| Crystal | Space group | Case | Functional | Remark | Result |
|---|---|---|---|---|---|
| Ge2Sb2Te5 | Cm | (010) surface, 9.0 Å film | PBE | doubtful: it includes the strain energy of another functional's geometry | surface energy σ 0.15 J m-2 |
| Mg2AsCl | R3m, No. 160 | (11-20) face, d_slab = 10.9 Å | SCAN | - | electron affinity χ 3.50 eV |